Calculated properties

crystal, case, theory, remark, smallest-magnitude ⁹³Nb A-tensor eigenvalue [MHz], ⁹³Nb HFC principal value (middle in magnitude) [MHz], largest-magnitude ⁹³Nb A-tensor eigenvalue [MHz], "A_iso,core(⁹³Nb) [MHz]"
beta-trisilicon tetranitride, "Nb substitutional on Si, charge -1, spin 1, about Cs symmetry, nucleus: Nb with 5 N at 1.96 to 2.60 Å, part of the defect and with the most spin", HSE06, "transition-metal guests' couplings missed their lab check; much of the isotropic part may be the PAW potential's error; the PAW potential put a test molecule's isotropic part far off; the orbital term is left out, and may be large", -125, -207, -247, -36.5